Computed values

1. a free-standing (100) film of 6 cation layers cut from monoclinic (P21/c) HfO2, 1×2 cell, bare: r2SCAN+rVV10 (remark: not checked against measurements) mean nearest-neighbor cation–anion distance in cation layer 1 from the surface (two-face average) 2.074 Å, mean nearest-neighbor cation–anion distance in cation layer 2 from the surface (two-face average) 2.121 Å, mean nearest-neighbor cation–anion distance in cation layer 3 from the surface (two-face average) 2.126 Å
2. polar o-phase (Pca21) ZrO2 (100) film with 6 layers of metal ions and vacuum on both sides, c-axis polarization, 1 H2O added to each side of the slab, in-plane cell area 26 Å²: r2SCAN+rVV10 (remark: not checked against measurements) mean nearest-neighbor cation–anion distance in cation layer 1 from the surface (two-face average) 2.118 Å, mean nearest-neighbor cation–anion distance in cation layer 2 from the surface (two-face average) 2.140 Å, mean nearest-neighbor cation–anion distance in cation layer 3 from the surface (two-face average) 2.145 Å